Task: estimate the HSE06-D3(BJ)//r²SCAN+rVV10 result for the reaction O-H* + InMe3 → O-InMe2* + CH4 (first ligand exchange) on α-Al2O3(0001) hydroxylated to 5.1 terminal OH/nm² and 5.1 bridging OH/nm² (1.37 nm² supercell) (remark: r2SCAN+rVV10 missed its lab check on barriers; includes a rearrangement after desorption).
Answer: overall barrier (largest rise from any state to a later one, desorption included) 0.60 eV

Q: What does PBE0-D3(BJ) on r²SCAN+rVV10 geometries give for one triplet O2 molecule in Al3O3N glass (at one supercell's bottleneck, with a closest O–Al contact of 2.03 Å and its centre 1.4 Å from the nearest atom of the empty host) (remark: not checked against measurements; a learned potential made the glass; bonds of the glass change; the search can miss sites where the gas takes an electron or reacts; for the intact gas, which may also react with the glass; the gas reacts beyond the saddle; the gas is partly an ion, which semilocal DFT favours; some of the gas's spin passes to the glass)?
A: The barrier to permeation (highest point of the easiest path through the glass, relative to the free gas) is 4.58 eV.

Task: estimate the r2SCAN result for missing O atom near the interface of amorphous ZrO2 with amorphous Al2O3 (5.4 Å into the amorphous ZrO2 from interface 1, total charge 0, reaction: the O vacancy + H2 → 2 H on its cations) (remark: one path at one site in one model; the H2 is bound to the site; a doubtful saddle; no saddle lies above both ends; more than one step, with one saddle converged; not checked against measurements).
Answer: energy of the transition state relative to the neutral site alone and H2 in the gas 0.07 eV

Task: estimate the PBE0-D3(BJ)//ωB97X-D3(BJ) result for the initial complex formed between Ru(CH2CHCHCH2)(CO)2 and HBr in the gas phase before the oxidative-addition step that yields RuH(CH2CHCHCH2)Br(CO)2 (in the singlet electronic state) (remark: not checked against measurements).
Answer: enthalpy at 298 K relative to the separated reactants -49.6 kJ/mol

Task: estimate the HSE06 result for Zr on In's site next to a vacancy of In in bixbyite In2O3 (space group Ia-3) (charge -1, spin 1/2, on the In site with 6 O at a mean 2.18 Å and the In site with 6 O at a mean 2.19 Å, about C1 symmetry, nucleus: Zr with 6 O at 1.97 to 2.26 Å, part of the defect, 5.37 Å from the atom with the most spin) (remark: this charge is never the stable one; the sign means little, as η is near 1).
Answer: quadrupole coupling eQVzz/h of ⁹¹Zr 37.5 MHz and field-gradient asymmetry η 0.98

Q: What does PBEsol give for a single molybdenum adatom at the B-type step edge, with its triangular microfacet, on silver (111) (remark: the same calculation in r2SCAN+rVV10 missed its lab check on metal adatoms; the adatom is metastable, as it's lower once it enters or rearranges the surface)?
A: The adsorption energy at the step's foot, from the free atom (negative if bound) is -3.068 eV.

Task: estimate the PBE0-D3(BJ) on r²SCAN+rVV10 geometries result for the reaction Ta-O + H2S → Ta-SH + H-O of one molecule with one Ta-O bond in Ta2O5 glass (a single 1.94 Å bond, picked for its low product energy, between the attacked Ta (bound to 6 O) and the leaving O (bound to 2 Ta, bond angle 133°)) (remark: not checked against measurements; a learned potential made the glass; other bonds change too; the search is unsure in glasses with a metal).
Answer: energy of the molecule beside the bond before it reacts (relative to the free gas and the empty glass) 0.12 eV

Q: What does r²SCAN ΔSCF on HSE06 geometries give for an added N atom (bonded to 3 Si at 1.81 to 1.84 Å; 2.6 Å into the Si0.75Ge0.25 from the Si0.75Ge0.25/SiO2 interface at the channel's upper face) at N on Si's site with added H (charge 0; 3.2 Å into the Si0.75Ge0.25 from the Si0.75Ge0.25/SiO2 interface at the channel's upper face) in a stack of HfO2/SiO2/Si0.75Ge0.25(001) (channel strained to Si) (remark: atoms' shifts narrowly missed their lab check; one small model of the interface; the alloy is an ordered stand-in)?
A: The core-level N 1s binding energy (from the valence band maximum of Si0.75Ge0.25, calibrated to one measured line) is 397.64 eV.

Q: What does ωB97M-V/SMD//B3LYP-D4 give for the fourth transition state in the aqueous cleavage of the W-O bond of WO2(OH)-OWO2OH (a cluster model of WO3) by H2O2 (keeping its O-O bond) (3 further explicit waters, etchant at 1 mol/L, a path on which the metal first binds the new group; at this point: H transfer)?
A: The W-O Wiberg bond order (bond to the leaving group) is 0.23, the intrinsic atomic orbital charge on the central W is 2.12 e and the intrinsic atomic orbital charge on the leaving O is -0.86 e.

Task: estimate the DD-PBE0 on HSE06 geometries result for the indium-sulfur pair (In_Ge–S_Ge) in Ge (at the measured lattice, charge 0, spin 1/2, about C3v symmetry, nucleus: Ge with 3 Ge at 2.45 Å and 1 S at 2.47 Å, with the most spin, mean of 3 alike) (remark: the cell is far too small for this state; sensitive to the k-mesh; the isotropic part lacks core polarization).
Answer: isotropic ⁷³Ge hyperfine coupling a -44.9 MHz and axial ⁷³Ge hyperfine coupling b (A∥ = a + 2b) -4.56 MHz

Q: What does ωB97X-D3(BJ) give for the gas-phase oxidative addition CoH(PF3)3 + CH3CH2I → CoH(C2H5)I(PF3)3?
A: The activation entropy at 298 K and 1 bar (from separated reactants, singlet path) is -191.1 J/(mol K) and the zero-point contribution to the activation enthalpy (from separated reactants, singlet path) is 1.5 kJ/mol.

Task: estimate the rev-vdW-DF2 result for a 6-layer stack of BN in Ab Bc Ca Bc Ab Bc stacking (sites labeled bottom to top, uppercase for anions and lowercase for cations) (remark: not checked against measurements).
Answer: valence band maximum relative to the vacuum above -5.905 eV and conduction band minimum relative to the vacuum above -1.805 eV